Calculated properties

| Crystal | System | Method | Remark | Local magnetic moment on the Ru atom in charge state +3, within its PAW sphere [μ_B] | Local magnetic moment on the Ru atom in charge state +2, within its PAW sphere [μ_B] | Local magnetic moment on the Ru atom in charge state +1, within its PAW sphere [μ_B] | Local magnetic moment on the Ru atom in charge state -1, within its PAW sphere [μ_B] |
|---|---|---|---|---|---|---|---|
| 4H-SiC | ruthenium replacing carbon, 2a site, CN = 4 (Si), d$_{avg}$ = 1.89 Å | r²SCAN | the spin is unsure | 0.82 | 1.34 | 0.77 | 0.03 |